DFT results

According to r2SCAN, Al₂Mg₃Sr (C2/m) has a width of hyperbolic range of 0.00 eV and a mean interband ε2 from 800 to 2500 nm of 37.